First-principles data

compound  symmetry  system  functional  minimum optical phonon frequency ω_min at the Γ point (imaginary modes negative) [cm⁻¹]
rutile titanium dioxide  P4₂/mnm  +1.8% shear deformation between [110] and [001]  PET-OMAD-S+D3(BJ) (machine-learned potential)  58.22